Calculations on La3NiRh6Pt2 intermetallic (#166) with r2SCAN yield a ratio of absorption cross-section to particle volume for a small sphere suspended in water at wavelengths of 400 to 700 nm of 13 μm²/μm³ and a ratio of absorption cross-section to particle volume for a small sphere suspended in water at wavelengths of 700 to 1350 nm of 3.3 μm²/μm³.

With r2SCAN shifted to the HSE06 gap, we obtain for Ba6PuO8 (Fm-3m) a long-wavelength refractive index of 1.82, a high-frequency dielectric constant ε∞ of 3.32, a refractive index at 589 nm of 1.85, an Abbe number of 37, a direct optical absorption onset E_onset at 1 μm⁻¹ of 3.55 eV and a computed onset energy in excess of the band gap Eg of 0.34 eV.

With r2SCAN, we obtain for MgCrPd14 intermetallic (#123) a magnitude of the Cr quadrupole coupling constant of 3.26 MHz and a highest nuclear quadrupole resonance frequency of chromium of 1.63 MHz.

With r2SCAN, we obtain for Ba2PdPt3Sb4 (barium palladium platinum antimonide) (#115) an absorptive part of the interband relative permittivity at 0.5 eV of 45, an absorptive part of the interband relative permittivity at 0.75 eV of 29, an absorptive part of the interband relative permittivity at 1 eV of 26, an absorptive part of the interband relative permittivity at 1.25 eV of 22, an absorptive part of the interband relative permittivity at 1.5 eV of 15 and an absorptive part of the interband relative permittivity at 2 eV of 8.8.

Calculations on HfNbB2 (hafnium niobium boride) (#38) with r2SCAN yield an elastic modulus c11 of 498 GPa, an elastic modulus c12 of 126 GPa, an elastic modulus c13 of 128 GPa, an elastic modulus c22 of 450 GPa, an elastic modulus c23 of 130 GPa and an elastic modulus c33 of 387 GPa.

Calculations on Ti3Fe2Co (P-3m1) with r2SCAN + spin-orbit coupling yield a magnetocrystalline anisotropy energy per unit volume of 0.0051 MJ/m³, a magnetic anisotropy energy (MAE) of 0.0008 meV per magnetic atom and a total spin magnetisation (μ₀M_spin) of 0.16 T.

Calculations on F4FeGe (#15) with r2SCAN+U+rVV10 yield an elastic modulus c11 of 99.0 GPa, an elastic modulus c12 of 14.1 GPa, an elastic modulus c13 of 17.1 GPa, an elastic modulus c22 of 16.3 GPa, an elastic modulus c23 of 11.7 GPa and an elastic modulus c33 of 131 GPa.

With r2SCAN, we obtain for SrPdZn (Pnma) an absorptive part of the interband relative permittivity at 0.5 eV of 44, an absorptive part of the interband relative permittivity at 0.75 eV of 35, an absorptive part of the interband relative permittivity at 1 eV of 26, an absorptive part of the interband relative permittivity at 1.25 eV of 21, an absorptive part of the interband relative permittivity at 1.5 eV of 19 and an absorptive part of the interband relative permittivity at 2 eV of 17.

With r2SCAN, we obtain for BiMg2IrO8 (Cmmm) a number of electrons in occupied 6s states per Bi atom of 1.1, an occupied Bi 6s band center relative to the Fermi level of -9.02 eV, a number of electrons in occupied 6p states per Bi atom of 1.1, an occupied Bi 6p band center relative to the Fermi level of -4.21 eV, a number of electrons in occupied 5d states per Ir atom of 5.9 and an occupied Ir 5d band center relative to the Fermi level of -5.69 eV.

With r2SCAN+rVV10, we obtain for Ba2MnGaSe5 (barium manganese gallium selenide) (#36) a relative change in magnetic moment per unit volumetric strain, (dM/M)/(dV/V) of 0.07 and a K of 38.0 GPa.

With r2SCAN+rVV10, we obtain for Sr3CaY3Te8 (strontium calcium yttrium telluride) (#166) a magnitude of the Ca quadrupole coupling constant of 0.071 MHz, a highest nuclear quadrupole resonance frequency of calcium of 0.015 MHz, an electric field gradient Vzz at Y of 2.47 ×10²¹ V/m² and a ηQ(Y) of 0.32.

With r2SCAN, we obtain for VIr intermetallic (#65) a free-carrier plasma frequency of 3.43 eV, an rms band velocity at the Fermi level of 3.37 ×10⁵ m/s, a ρλ of 14.9 ×10⁻¹⁶ Ω m², a minimum unscreened plasma frequency of 2.86 eV, a highest plasma frequency ωp in any direction of 4.07 eV and a ρ × λ (best axis) of 10.3 ×10⁻¹⁶ Ω m².

Calculations on CuPtSbO6 (C2/c) with r2SCAN+U yield a distance between the nearest platinum and oxygen atoms of 1.95 Å, a distance between the nearest copper and oxygen atoms of 1.98 Å and a distance between the nearest antimony and oxygen atoms of 1.98 Å.

With r2SCAN, we obtain for ScCrRh6 intermetallic (#123) a bulk modulus of 218 GPa.

With r2SCAN, we obtain for ScTi2Zn2 intermetallic (#12) a mean net atomic charge of Sc from Bader analysis of 1.34 e, a mean net atomic charge of Ti from Bader analysis of 0.51 e and a mean net atomic charge of Zn from Bader analysis of -1.18 e.

Calculations on AuSn4Sb2 (gold tin antimonide) (#12) with r2SCAN+rVV10 yield a number of electrons in occupied 5d states per Au atom of 9.6, an occupied Au 5d band center relative to the Fermi level of -5.19 eV, a number of electrons in occupied 5s states per Sn atom of 1.6, an occupied Sn 5s band center relative to the Fermi level of -7.04 eV, a number of electrons in occupied 5p states per Sn atom of 2.4 and an occupied Sn 5p band center relative to the Fermi level of -3.25 eV.